C18H12N2O2 (P-1); DFT (LDA); electron effective mass 4.10 m₀
PbGeBr4 (P2/m, #10); rVV10; electron effective mass 0.36 m₀
Sr2Sc2O5 (P4/mmm), -3% uniaxial strain along [100], other dimensions held; DFT-r2SCAN; electron effective mass 0.75 m₀
FeSi2 (Cmce, #64), -1.5% biaxial strain parallel to (100); GLLB-SC; electron effective mass 3.80 m₀
Ca2Sn4Se3S3 (P2/m, #10); DFT-PBEsol (remark: doubtful: the gap is so narrow that the bands may be inverted); electron effective mass 0.16 m₀
MgZnO2 (Cm, #8), +1.6% biaxial strain parallel to (001); DFT-r2SCAN; electron effective mass 0.29 m₀
PbS (P63mc, #186), -1% biaxial strain parallel to (0001); rev-vdW-DF2 (remark: doubtful: the gap is so narrow that the bands may be inverted); electron effective mass 0.14 m₀; vs lab value: unstrained PbS (Fm-3m): electron mass 0.1 m_e
Ba3Sn2O7 (Cmmm, #65); DFT-PBEsol; electron effective mass 0.30 m₀
CsKTeSe (P3m1); PBEsol+D3(BJ); electron effective mass 0.36 m₀
chalcopyrite MgSiP2 (I-42d, #122); rSCAN; electron effective mass 0.35 m₀
H4Hg2P2BrCl (Pmm2, #25); r2SCAN+D3(BJ); electron effective mass 0.68 m₀
CsGeO6Cl (P312, #149); mBEEF; electron effective mass 0.75 m₀